First-principles data

crystal & space group & case & theory & calculated lowest direct band-gap energy E$_{dir}$ [eV] \\
\hline
GeSi5 & Imm2 & +1.2% shear strain between [100] and [001] & HSE06@PBE & 1.649 \\